Computed values

| Compound | Symmetry | System | Theory | Remark | ⁶⁷Zn Fermi contact parameter a [MHz] | ⁶⁷Zn dipolar hyperfine coupling T (A∥ = a_iso + 2T) [MHz] |
|---|---|---|---|---|---|---|
| monoclinic InGaZnO4 (indium gallium zinc oxide) | P2/m | nitrogen–vacancy complex (N_O–Va_In), Ga and Zn ordered in rows, charge +1, spin 1/2, on the In site with 6 O at a mean 2.19 Å and the O site with 1 Ga and 3 In at a mean 2.15 Å, about C1 symmetry, nucleus: Zn with 4 O at 1.93 to 2.16 Å, 3.84 Å from the atom with the most spin | DFT-HSE06 | the isotropic part lacks core polarization | 1.74 | 0.25 |
| wurtzite ZnO | P63mc | Tc on Zn's site, charge +3, spin 1, about C3v symmetry, nucleus: Zn with 4 O at 1.95 to 2.09 Å, 3.45 Å from the atom with the most spin, mean of 3 alike | PBEsol on HSE06 geometries | the isotropic part lacks core polarization | 5.74 | 0.54 |
| β-gallia | - | fluorine–zinc complex (F_O–Zn_Ga), charge +1, spin 1/2, on the Ga site with 4 O at a mean 1.84 Å and the O site with 3 Ga at a mean 1.91 Å, about C1 symmetry, nucleus: Zn with 3 O at 1.86 to 1.96 Å and 1 F at 2.02 Å, part of the defect, 1.96 Å from the atom with the most spin | PBEsol on HSE06 geometries | the isotropic part lacks core polarization | -10.5 | -1.50 |
| zinc-blende SiGe | F-43m | interstitial Zn, an ordered alloy, charge +1, spin 1/2, about Td symmetry, nucleus: Zn with 4 Si at 2.50 Å and 6 Ge at 2.83 Å, part of the defect and with the most spin | DFT-HSE06 | the isotropic part lacks core polarization | 798 | 0.00 |
| wurtzite GaN | P63mc | Sc on Ga's site next to Zn on Ga's site, charge 0, spin 1/2, about Cs symmetry, nucleus: Zn with 4 N at 1.97 to 2.22 Å, part of the defect, 2.22 Å from the atom with the most spin | PBEsol on HSE06 geometries | the isotropic part lacks core polarization | -14.9 | 5.23 |
| wurtzite AlN | P63mc | Ca on Al's site next to Zn on Al's site, charge 0, spin 1, about C1 symmetry, nucleus: Zn with 4 N at 1.98 to 2.04 Å, part of the defect, 3.96 Å from the atom with the most spin | DD-PBE0 on HSE06 geometries | the isotropic part lacks core polarization | -14.1 | 2.04 |